Calculated properties

[r²SCAN on HSE06 geometries] α-quartz silica in P3_221, C_Si-Na_i pair, charge 0, spin 1/2, about C1 symmetry, nucleus: O with 1 C at 1.32 Å and 1 Si at 1.61 Å, 1.32 Å from the atom with the most spin: quadrupolar coupling constant χ of oxygen-17 = -10.1 MHz, integrated spin magnetization in the atom's Voronoi volume = 0.086 electrons
[PBEsol with a finer k-mesh on r²SCAN+rVV10 geometries] ferroelectric o-phase (Pca21) ZrO2 (001) layer between two grounded Mo (110) contacts, 8 cation planes thick, bcc Mo strained to fit the film, abrupt single-domain model, polarization counted from cubic fluorite, with 1/2 O removed and 1/2 N added for each outermost cation at its top interface, polarized away from the top interface (remark: not checked against measurements; includes any change in the interface's reconstruction): energy change from the stoichiometric interface (relative to O2 and N2 at 0 K, uncorrected) = 2.07 eV per O replaced
[HSE06] interstitial H near the interface of orthorhombic HfO2(100) on amorphous SiO2, 4.0 Å into the orthorhombic HfO2 from interface 2, bonded to 1 O at charge +1, bonded to 3 Hf at charge -1 (remark: one site in one model; the H stays a proton, with its electrons on the stack's own atoms; this method missed its lab check): effective U for charge state 0 = -2.46 eV
[r2SCAN] bixbyite In2O3 in Ia-3, Te on O's site, net spin 1 μB at charge +1 and 0 μB at charge 0 (remark: one charge is never the lowest (negative U); this method missed its lab check): (0/1+) thermodynamic transition level above the valence band edge = 1.45 eV, (0/1+) thermodynamic transition level below the conduction band edge = 0.22 eV
[rev-vdW-DF2] bare Mo(110) substrate, ordered monolayer of the carboxylic acid C8H8O2 (R-COOH → RCOO* + ½ H2, R = benzyl), grafting density 4.09 molecules/nm², 2 per simulation cell (remark: not checked against measurements; a carboxylate has bent over, and binds through its carbon too): per-molecule reaction energy ΔEr (from the uncoated surface and gaseous reactant, ΔEr < 0 favorable) = -2.70 eV, SAM formation energy per area vs the unfunctionalized surface and gas-phase precursor (favorable when negative) = -11.0 eV/nm²
[r2SCAN] amorphous Ga2O3, Ga atom (bonded to 6 O; 3.93 Å from the defect) at an O vacancy (charge 0; the missing O was bonded to 3 Ga; nearest metals Ga at 1.6 Å, Ga at 1.8 Å, Ga at 2.1 Å, Ga at 3.1 Å and Ga at 3.3 Å) (remark: not checked against measurements; a learned potential made the glass; with the core hole its sign may differ): initial-state contribution to the Ga 1s binding energy shift from the average over Ga atoms in the defect-free film = -0.47 eV, ΔEB(Ga 1s, initial state) with respect to the same site in the defect-free cell = -0.12 eV
[transition-state theory on HSE06-D3(BJ)//r²SCAN+rVV10] hydroxylated monoclinic HfO2 (-111) with terminal and bridging OH densities of 2.3 and 2.3 nm⁻² respectively, reaction O-H* + GeBr4 → O-GeBr3* + HBr (first ligand exchange), calculated in a cell of 1.31 square nanometers (remark: r2SCAN+rVV10 missed its lab check on barriers; other bonds change too; the products lie above the transition state): log k (k in s⁻¹) for crossing the barrier from an intermediate, 100 °C = 3.5, log k (k in s⁻¹) for crossing the barrier from an intermediate, 200 °C = 5.7, log k (k in s⁻¹) for crossing the barrier from an intermediate, 300 °C = 7.1, log k (k in s⁻¹) for crossing the barrier from an intermediate, 400 °C = 8.1
[PBEsol ΔSCF on HSE06 geometries] a-HfO2/a-InGa3Zn2O8 stack, O atom (bonded to 1 H at 0.96 Å, 1 Ga at 1.85 Å and 1 In at 2.34 Å; bonded to the added H; 3.4 Å into the amorphous InGa3Zn2O8 from the interface) at C on O's site with added H (charge +7; 2.9 Å into the amorphous InGa3Zn2O8 from the interface) in a stack (remark: atoms' shifts narrowly missed their lab check; one small model of the interface; includes a wider rearrangement of the stack; an unsure alignment; atoms move off their sites): O 1s chemical shift relative to the same atom in the absence of the defect = 2.46 eV, O 1s ΔBE, initial-state part (with defect minus without, same atom) = 1.52 eV, final-state (screening) contribution to the O 1s binding energy shift relative to the same atom in the defect-free structure = 0.94 eV
[r²SCAN + one-dimensional multiphonon theory with HSE06 coupling] rutile germanium dioxide in P4_2/mnm, V_O defect, μ_tot(q = +2) = 0 μB, μ_tot(q = +1) = 1 μB (remark: one charge is never the lowest (negative U); other routes probably dominate; such values missed their lab check badly, and real capture can be far faster): σp(T = 300 K) for direct multiphonon capture of a hole at a defect of charge +1 = 1.1e-23 cm²
[optB88-vdW//rev-vdW-DF2] W(CO)5* → W(CO)4* + CO* on W(110) (remark: this method puts whole depositions too far uphill; a ligand is bound by another atom than usual): reaction energy with each species adsorbed separately = -0.42 eV
[r²SCAN on r²SCAN+rVV10 geometries] clean, dimerized Si0.5Ge0.5(100) with p(2x2) dimer buckling, Cl atom (bonded to Ta; Cl-Ta 2.25 Å) of intact adsorbed TaCl5, adsorption density 0.82 nm⁻² (remark: one random arrangement of the alloy; partly dissociated, with a bond stretched by over 18%; less sure, as electrons probably drifted into a level that the hole pulls down): QTAIM charge of Cl in the presence of the core hole, including the hole's charge = 0.10 e, Bader electron gain ΔN of the adsorbate in response to core ionization (overestimates the transferred charge) = 0.38
[harmonic transition-state theory on optB88-vdW//rev-vdW-DF2] Hf(NH2)I3* + H* → Hf(NH2)I2* + HI* step on the (100) surface of HfN with mixed Hf/N termination (remark: the same calculation in rev-vdW-DF2 missed its lab check on barriers; freeing the products takes more than this barrier; a reactant or product has no intact minimum): log10(kf/s⁻¹) at 200 °C, per site at unit coverages = -15.6, log10(kf/s⁻¹) at 300 °C, per site at unit coverages = -10.5, log10(kf/s⁻¹) at 400 °C, per site at unit coverages = -6.9
[r2SCAN] amorphous ternary oxide containing indium and gallium in a mole ratio of 1 to 1, In atom (bonded to 5 O; 2.06 Å from the defect) at an O vacancy (charge +2; the missing O was bonded to 1 In and 2 Ga; nearest metals Ga at 1.7 Å, Ga at 1.8 Å, In at 2.1 Å, Ga at 2.9 Å and Ga at 3.2 Å) (remark: not checked against measurements; a learned potential made the glass; includes a lasting rearrangement of the glass; without the cell's charged background, about 0.2 eV higher per unit of positive charge; with the core hole its sign may differ): initial-state contribution to the In 1s binding energy shift from the average over In atoms in the defect-free film = -0.01 eV, ΔEB(In 1s, initial state) with respect to the same site in the defect-free cell = 0.18 eV
[HSE06] an N vacancy with added F near the interface of Al2SiO5 on GaN(0001), 1.5 Å into the GaN from interface 1, the Ga face, (0001), of GaN against Al2SiO5 (remark: one site in one model): net spin polarization N↑ − N↓ in charge state +1 = 1 Bohr magnetons, shortest bond length of the F atom, to Ga, charge state +1 = 1.956 Å, IAO charge of the F atom, charge state +1 = -0.44 e, largest local magnetic moment by Hirshfeld analysis, on Ga, charge state +1 = 0.26 Bohr magnetons
[RPBE//rev-vdW-DF2] cyclo[CH2CH2CH2CH2CHCH]* → cyclo[CH2CH2CH2CHCHCH]* + H* step on tetragonal MoSi2(110) (Mo/Si termination): reaction barrier measured from the adsorbed reactant = 0.96 eV, transition-state energy relative to the gas-phase reactant = 0.97 eV
[r²SCAN+rVV10] pristine TiN (100) facet, surface Ti atom (bonded to 5 N and H, and to C of the adsorbate; 0.1 Å below the adsorbate-free surface's top heavy atom) beside the adsorbed product of the step AlMe2* → AlMe* + Me* (earlier: AlMe3 monomer dissociates at its bond to Me), adsorption density 0.86 nm⁻² (remark: the program warned about the relaxation's electronic state; the product may have lower forms): d_min(Ti–N) = 2.07 Å, max. Ti-N bond distance = 2.13 Å, d(Ti–H) = 2.20 Å, surface–adsorbate Ti–C bond length = 2.65 Å
[HSE06 on r²SCAN geometries] amorphous ternary oxide containing indium and zinc in a mole ratio of 1 to 3, O atom (bonded to 4 Zn; 2.83 Å from the defect) at an O vacancy holding two H (charge 0; as two H on metals; the missing O was bonded to 3 In and 1 Zn; nearest metals In at 1.7 Å, Zn at 2.3 Å, In at 2.4 Å, In at 2.7 Å and In at 3.6 Å) (remark: such values missed their lab check; a learned potential made the glass): ¹⁷O QCC (C_Q) = 2.91 MHz
[r2SCAN] substitutionally Al-doped w-CdSe (P6_3mc), Al on 6.25% of the Cd sites, 1.1×10²¹ cm⁻³, neutral dopant repeated periodically, cell clamped at the dopant-free r2SCAN+rVV10 lattice, SO coupling ignored (remark: the same calculation in HSE06 missed its lab check; the Fermi level is uncertain): εF − εv = 2.511 eV, blue shift of the absorption edge = 1.448 eV
[harmonic transition-state theory on optB88-vdW//rev-vdW-DF2] the reaction CH3CH(CH3)OH* → CH3CH(CH3)O* + H* on Ir(111) precovered with 2.9 CH2CHCH2 per nm², 1.03 nm² cell (remark: the same calculation in rev-vdW-DF2 missed its lab check on clean surfaces' barriers; any barrier to entering the layer is left out; may be too fast, as any rise to the separated fragments isn't counted): log10 of the reactive sticking coefficient at 300 °C, neglecting site blocking by the layer = -2.9
[LAK on r²SCAN geometries] cubic SrTiO3:F (Pm-3m) with F_O on 1.23% of O sites, 6.2×10²⁰ cm⁻³, neutral dopants in a periodic supercell, undoped r2SCAN lattice parameters, without SOC (remark: not checked against measurements; forms that distort the whole host were lower): ratio of doped to pristine band group velocity at the Fermi level, with supercell folding corrected for = 0.97, band-unfolding weight on the Fermi surface = 98 %, fluorine admixture in the band at the Fermi energy = 0.0 %, site-projected band weight at the Fermi surface (replaced atom, before doping) = 0.0 %
[ωB97M-V//r²SCAN+rVV10] hexacoordinate site on the (01-12) face of GaF3, reaction Ga* + F* + HNMe2(g) → Ga(NMe2)* + HF(g) at a top Ga atom (originally bonded to 6 F), simulation cell with a 2.01 nm² cross-section parallel to the surface (remark: not checked against measurements; a state may be metastable): energy of reaction for ligand uptake = 0.15 eV
[HSE06] rutile titanium dioxide, Tc_Ti defect, charge +1, spin 1, about C2 symmetry, nucleus: Ti with 6 O at 1.91 to 2.07 Å, 3.63 Å from the atom with the most spin, mean of 2 alike: integrated spin magnetization in the atom's Voronoi volume = 0.011 electrons, PAW-sphere s spin population of the atom = 0.001 electrons, l = 1 component of the spin population in the atom's PAW sphere = 0.001 electrons, d-orbital spin population in the atom's PAW sphere = 0.010 electrons
[r²SCAN on HSE06 geometries] 3C-SiC in F-43m, Mg on Si's site, 3C polytype, charge 0, spin 1, about C3v symmetry, nucleus: Si with 4 C at 1.84 to 1.89 Å, 1.84 Å from the atom with the most spin, mean of 3 alike (remark: the isotropic part lacks core polarization): isotropic HFCC of ²⁹Si = 10.9 MHz, b(²⁹Si) (A∥ = a + 2b) = 0.28 MHz
[optB88-vdW//rev-vdW-DF2] Rh(CH2CHCH2)(CO)2* dissociation to Rh(CH2CHCH2)(CO)* and CO* on Al–Rh-terminated RhAl(110) with an adlayer of 15.8 Al atoms nm⁻², 1.01 nm² of surface per periodic cell (remark: the same calculation in rev-vdW-DF2 missed its lab check on clean surfaces' barriers; the surface itself rearranges; it binds differently on the clean surface): transition-state destabilisation relative to the clean surface, both energies referenced to the gas (positive = less stable) = 0.93 eV
[harmonic transition-state theory on RPBE//rev-vdW-DF2] reaction Ni(CH3CH(CH2)NCHCHNCH(CH3)CH3)(iPr-dad)* → Ni(iPr-dad)* + CH3CH(CH2)NCHCHNCH(CH3)CH3* on Al-terminated NiAl(100), iPr-dad: 1,4-diisopropyl-1,4-diazabutadiene (remark: the saddle has no imaginary mode on a rigid slab; DFT didn't follow the whole path): log10(kf/s⁻¹) at 200 °C = 3.9, log10(kf/s⁻¹) at 300 °C = 5.4, log10(kf/s⁻¹) at 400 °C = 6.5, 300 °C reverse rate constant per site at unit coverages, log10(k/s⁻¹) = -9.7
[r2SCAN] gadolinium-doped ZrO2, antipolar orthorhombic phase (Pbca), 12.5% of cation sites doped, 3.12% of oxygen sites vacant as compensation, epitaxial constraint: polar phase (001), biaxial strain 0%, orientation of lowest energy for this phase, 1 SQS, Zr28Gd4O62 (remark: not checked against measurements): smallest of the three pseudocubic lattice parameters = 5.122 Å, intermediate pseudo-cubic cell parameter = 5.156 Å, longest pseudocubic lattice constant = 5.309 Å
[RPBE on rescaled r²SCAN geometries] purple plague (AuAl2) in Fm-3m, freestanding 1.7-nm-thick (110)-oriented thin film, 8-atomic-layer film with current flowing along [1-10] at 300 K (remark: not checked against measurements): ballistic conductance per unit width for a Fermi level shift of -0.2 eV = 14.6 G₀/nm, ballistic conductance per unit width for a Fermi level shift of -0.1 eV = 14.8 G₀/nm, ballistic conductance per unit width for a Fermi level shift of +0.1 eV = 14.7 G₀/nm, ballistic conductance per unit width for a Fermi level shift of +0.2 eV = 14.0 G₀/nm
[harmonic transition-state theory on optB88-vdW//rev-vdW-DF2] the reaction SiCl4* → SiCl3* + Cl* on Co/Si-terminated CoSi(100) precovered with 0.6 iPr-dad per nm², 1.56 nm² cell, iPr-dad: 1,4-diisopropyl-1,4-diazabutadiene (remark: the same calculation in rev-vdW-DF2 missed its lab check on clean surfaces' barriers; DFT didn't follow the whole path; may be too fast, as any rise to the separated fragments isn't counted): log10(kf/s⁻¹) at 200 °C = 9.2, log10(kf/s⁻¹) at 300 °C = 9.8, log10(kf/s⁻¹) at 400 °C = 10.2
[RPBE] interfacial Pb at coincident Mo(001)/TiN(001), 1 solute per 0.79 nm², 8:9 surface unit cell match, twist angle 45°, TiN strain -0.7% and -0.7% (remark: not checked against measurements; an idealized interface, with no sites tried inside the TiN): segregation energy at the most stable site, relative to a substitutional site in bulk Mo (negative = favorable segregation) = -1.70 eV
[RPBE] h-boron nitride, Mg_B-N_B pair, at the measured lattice, charge +2, C1 symmetry, atom: the defect's N, with 3 N as neighbours: largest wavenumber from the one-atom partial Hessian (rest of the lattice frozen) = 1172 cm-1
[rev-vdW-DF2 with spin-orbit coupling] pair of parallel-oriented WSi2N4 septuple layers stacked AbBcBbA BcCaCcB from bottom to top, in-plane lattice strained +2% along both axes, site letters run upward, cations lowercase and anions uppercase (remark: not checked against measurements): absolute Γ-point VBM position (referenced to the vacuum above) = -5.007 eV, fraction of the VBM state localized on layer 1 from the bottom = 95 %, fraction of the VBM state localized on layer 2 from the bottom = 5 %, vacuum-aligned CBM at K (top-side vacuum reference) = -3.617 eV, CBM weight on layer 1 from the bottom = 0.00 %, CBM weight on layer 2 from the bottom = 100 %
[LAK on r²SCAN geometries] amorphous Ga-Zn oxide (Ga:Zn = 1:2), O atom (of a hydroxyl; neighbours Ga at 1.85 Å (which has 4 O), Zn at 2.00 Å (4 O), Zn at 2.32 Å (5 O); H at 1.002 Å; 1.0 Å from the defect) at interstitial H (charge +1; as a hydroxyl; nearest metals Zn at 2.2 Å, Ga at 2.5 Å, Zn at 2.5 Å, Zn at 2.9 Å and Ga at 3.0 Å) (remark: such values missed their lab check; a learned potential made the glass; the sign means little, as η is near 1): ¹⁷O QCC (C_Q) = -4.87 MHz, EFG asymmetry parameter η = 0.95